Computed values

Calculations on Co6 Pd1 [C2/m] with DFT (r2SCAN) yield a net magnetization of 1.64 Bohr magnetons per atom. With DFT-PBEsol, we obtain for Co1 Ta4 W5 [P4/mmm] (constrained to the Nb5Ta4Co lattice) a net magnetization of 0.17 Bohr magnetons per atom. Calculations on Co2 Nb1 [P63/mmc] ((0001) plane strained biaxially by -1.6%) with HISS (remark: doubtful: the run may have ended in a false, metastable or unconverged electronic or spin state) yield a net magnetization of 1.34 Bohr magnetons per atom. With DFT (LDA), we obtain for Cl6 Cu2 Mo1 [R-3] ((0001) plane strained biaxially by -0.75%) a net magnetization of 0.22 Bohr magnetons per atom. With DFT-PBEsol, we obtain for Fe1 Hf2 Ir3 [Cmmm] a net magnetization of 0.35 Bohr magnetons per atom. With OFR2, we obtain for Co5 Ir1 [P4/mmm] ((001) plane strained biaxially by -1%) a net magnetization of 1.36 Bohr magnetons per atom. With HISS, we obtain for Fe4PdPtB4 [P4/m] (spins alternating (001) planes) a net magnetization of 0.00 Bohr magnetons per atom. With DFT (LDA), we obtain for Mn5Co3PtNi [P4mm] a net magnetization of 2.12 Bohr magnetons per atom.